## RuCl₂(CO)₃ on the (0001) surface of ruthenium precovered with 3.9 CH₃ species per nm², 1.02 nm² surface supercell
optB88-vdW//rev-vdW-DF2 results
remark: the same calculation in rev-vdW-DF2 missed its lab check on clean surfaces; it may split as it lands
adsorption energy (negative if bound): -4.49 eV

## HCHO* on Rh(111) at an EtCp precoverage of 1.9 nm⁻², 1.57 nm² surface supercell
optB88-vdW//rev-vdW-DF2 results
remark: the same calculation in rev-vdW-DF2 missed its lab check on clean surfaces
adsorption energy (negative if bound): -1.05 eV

## CO adsorbate on Mo(110) precovered with acetylacetonate (acac) at an areal density of 2.3 nm⁻², 1.75 nm² cell, acac: acetylacetonate
r2SCAN+rVV10//rev-vdW-DF2 results
remark: the same calculation in rev-vdW-DF2 missed its lab check on clean surfaces; the layer has a lower arrangement that the search missed
adsorption energy (negative if bound): -2.29 eV